Simulation summary

amorphous Al2O3 with 7.2 OH groups/nm², O atom (bonded to H and C; donating an H bond to O) of intact adsorbed EtCOOH, coverage 0.90 per nm² by r2SCAN+rVV10 (remark: one small patch, and a learned potential made the glass; the surface is metastable, as it has a lower form) → bond length O-H 1.04 Å, bond length O-C 1.29 Å, hydrogen-bond length from H to its acceptor (donated to O) 1.53 Å, height above the adsorbate-free surface's top heavy atom 1.3 Å
amorphous SiO2 with 4.1 OH groups/nm², surface O atom (bonded to H and Si, and to Si of the adsorbate; donating an H bond to O; 0.1 Å below the adsorbate-free surface's top heavy atom) beside intact adsorbed SiF2, coverage 0.69 per nm² by r2SCAN+rVV10 (remark: one small patch, and a learned potential made the glass; the surface is metastable, as it has a lower form; at best metastable, as a reacted form is lower) → bond length O-H 1.02 Å, bond length O-Si 1.65 Å, bond length O-Si (to the adsorbate) 2.02 Å, hydrogen-bond length from H to its acceptor (donated to O) 1.51 Å
surface-hydroxylated m-HfO2(-111) (2.3 OH_t and 2.3 OH_br per nm²), O atom (bonded to H and C, and to Hf of the surface; donating an H bond to O) of intact adsorbed EtOH, coverage 0.76 per nm² by r2SCAN+rVV10 → bond length O-H 1.01 Å, bond length O-C 1.44 Å, bond length O-Hf (to the surface) 2.28 Å, hydrogen-bond length from H to its acceptor (donated to O) 1.64 Å, height above the adsorbate-free surface's top heavy atom 0.4 Å
hydroxylated wurtzite ZnO(0001), with 5.6 bridging OH per nm², surface O atom (bonded to H and Zn; accepting an H bond from O; 0.6 Å above the adsorbate-free surface's top heavy atom) beside intact adsorbed acetic acid, coverage 0.92 per nm² by r2SCAN+rVV10 (remark: the slab has an unscreened polarization field; at best metastable, as a reacted form is lower; a bond of the surface opens) → bond length O-H 0.96 Å, bond length O-Zn 1.94 Å, hydrogen-bond length from H to its acceptor (accepted from O) 1.47 Å
Ru(0001) with a quarter monolayer of atomic oxygen adsorbed at hcp hollows in a (2×2) arrangement, O atom (bonded to H and C, and to Ru of the surface; donating an H bond to O) of intact adsorbed EtOH, coverage 0.99 per nm² by r2SCAN+rVV10 → bond length O-H 0.97 Å, bond length O-C 1.45 Å, bond length O-Ru (to the surface) 2.21 Å, hydrogen-bond length from H to its acceptor (donated to O) 2.20 Å, height above the adsorbate-free surface's top heavy atom 1.0 Å
bare amorphous InGaZnO4, O atom (bonded to H and C, and to Zn of the surface; donating an H bond to O) of intact adsorbed EtOH, coverage 0.86 per nm² by r2SCAN+rVV10 (remark: one small patch, and a learned potential made the glass) → bond length O-H 1.02 Å, bond length O-C 1.45 Å, bond length O-Zn (to the surface) 2.01 Å, hydrogen-bond length from H to its acceptor (donated to O) 1.62 Å, height above the adsorbate-free surface's top heavy atom 0.1 Å
zinc-blende SiGe (F-43m), interstitial H complexed with interstitial O, an ordered alloy, charge +1, C1 symmetry by RPBE at r2SCAN's lattice (remark: further local modes may be missing) → bond length O-H (at the defect, 64-site cell, one k-point) 0.989 Å
hydroxylated monoclinic ZrO2(-111), with 4.5 bridging OH per nm², surface O atom (bonded to 2 H and Zr; donating 2 H bonds to O; 0.6 Å above the adsorbate-free surface's top heavy atom) beside reacted HCOOH (split into CHO2 (on Zr) and H (on O)), coverage 0.75 per nm² by r2SCAN+rVV10 (remark: other products may be lower) → bond length O-H 0.98 Å, bond length O-Zr 2.34 Å, shortest hydrogen-bond length from H to its acceptor (donated to O) 1.83 Å
OH/H-terminated Si(100)-(2×1) (one of each per dimer, all OH on the same side of the dimer row), O atom (in C2HF3O2; bonded to H and C) of reacted CF3COOH (inserted into a surface Si-Si bond), coverage 0.85 per nm² by r2SCAN+rVV10 (remark: other products may be lower) → bond length O-H 0.97 Å, bond length O-C 1.40 Å, height above the adsorbate-free surface's top heavy atom 0.1 Å